Simulation summary

Task: estimate the r²SCAN+rVV10 result for a surface N atom (bonded to H and Si, and to B of the adsorbate; donating an H bond to N; level with the adsorbate-free surface's top heavy atom) beside the adsorbed product of the step N-BCl2* + N2H4 → N-BCl(NHNH2)* + HCl (earlier: BCl3 binds at N-H and loses Cl as HCl) on β-Si₃N₄(0001) surface with 6.0 NH₂ and 6.0 NH groups per nm² (coverage 0.67 × 10¹⁴ cm⁻²) (remark: the product may have lower forms).
Answer: bond length N-H 1.02 Å, bond length N-Si 1.73 Å, bond length N-B (to the adsorbate) 1.41 Å and hydrogen-bond length from H to its acceptor (donated to N) 1.92 Å

Task: estimate the r²SCAN+rVV10 result for an N atom (in C3H10NSi; bonded to H and Si, and to Ti of the surface) of the adsorbed product of the step SiMe3(NHSiMe3) → SiMe3* + NHSiMe3* on bare TiN(100) (coverage 0.86 per nm²) (remark: the program warned about the relaxation's electronic state; the product may have lower forms).
Answer: bond length N-H 1.02 Å, bond length N-Si 1.71 Å, bond length N-Ti (to the surface) 1.98 Å and height above the adsorbate-free surface's top heavy atom 2.1 Å